r2SCAN meta-GGA predicts that PtCo₇ (space group P6̄m2) has a density of states N(E) averaged over approximately EF ± 0.2 eV of 0.739 states/eV per atom, a spin polarization P close to the Fermi level of -65.00 % and a maximum local spin moment of 1.882 Bohr magnetons.
DFT (PBEsol) gives YTi₂Co₂ (space group I4/mmm) a density of states N(E) averaged over approximately EF ± 0.2 eV of 0.848 states/eV per atom.
DFT (PBEsol) gives MgTiFe₄ (space group F4̄3m) (+1% strain applied along the [111] axis) (remark: doubtful) a density of states N(E) averaged over approximately EF ± 0.2 eV of 0.740 states/eV per atom, a spin polarization P close to the Fermi level of 24.20 %, a maximum local spin moment of 1.564 Bohr magnetons, a MCA energy (positive for easy-axis anisotropy) of -0.001 meV per atom, an E_MCA/V (easy axis positive) of -0.019 MJ/m³ and an orbital contribution to the magnetic moment of the most magnetic element of 0.035 Bohr magnetons.
DFT (PBEsol) gives As2O2Te (space group I4/mmm) a density of states N(E) averaged over approximately EF ± 0.2 eV of 0.133 states/eV per atom.